Computed values

Crystal & Symmetry & System & Functional & Remark & Result \\
\hline
Si & No. 227 & ordered alloy with Se substituting for 1 of 16 Si atoms, charge-neutral Si$_{15}$Se cell with F-43m symmetry, under [111] uniaxial tensile stress, remaining stresses zero & r2SCAN & the structure may change to another form before the highest stress & σ$_{true}$ at 15% tensile strain 16.0 GPa; σ$_{true}$ at 17.5% tensile strain 16.6 GPa; σ$_{true}$ at 18.8% tensile strain 16.4 GPa; σ$_{true}$ at 20% tensile strain 15.5 GPa \\
gas-phase reaction AlMe2(NEt2) → AlMe(NEt2) + Me & - & - & PBE0-D3(BJ) & not checked against measurements & ΔH$_{diss}$(298 K) of the bond 335.4 kJ mol⁻¹; ΔS(298 K, 1 bar) for the reaction 158 J/(mol K) \\
low-density non-crystalline InGaZnO$_{4}$ (mass density 4.75 g/cm³) & - & 96 O atoms, quenched, defect-free, sample ID 6 & r2SCAN & not checked against measurements; a learned potential made the glass & mean initial-state O 1s BE shift of the 7 atoms with 3 In nearest neighbors (vs. the overall O mean) -0.16 eV; site-averaged O 1s binding energy shift ΔE$_{B}$ without final-state effects for the 4 atoms with a first coordination shell of 3 In and 1 Zn, relative to the overall O average 0.35 eV; site-averaged O 1s binding energy shift ΔE$_{B}$ without final-state effects for the 10 atoms with a first coordination shell of 1 In and 2 Ga, relative to the overall O average 0.26 eV; site-averaged initial-state O 1s core-electron binding energy (CEBE) shift in the 1 In + 1 Ga + 1 Zn coordination environment (17 sites, zero at the mean of all O) -0.07 eV; site-averaged initial-state O 1s core-electron binding energy (CEBE) shift in the 1 In + 1 Ga + 2 Zn coordination environment (4 sites, zero at the mean of all O) 0.38 eV; site-averaged O 1s binding energy shift ΔE$_{B}$ without final-state effects for the 3 atoms with a first coordination shell of 1 In and 2 Zn, relative to the overall O average -0.45 eV \\
hydroxylated (101) surface of α-cristobalite SiO$_{2}$ with 4.9 single silanol groups nm⁻² & - & etch step (*CH2)2(*O)SiF + HF(g) + H2O(g) → (*CH2)(*O)SiF2 + *CH3 + H2O(g) (HF breaking the Si-C back bond, with H2O as the proton's relay; CH2 in place of two of the site's O neighbours), lateral cell area of 1.63 nm² & r2SCAN+rVV10 & - & TS Bader partial charge on the reacting Si atom 3.21 e; TS Bader partial charge on the reacting C atom -1.39 e; TS Bader partial charge on the reacting F atom -0.88 e; TS Bader partial charge on the reacting O atom -1.18 e \\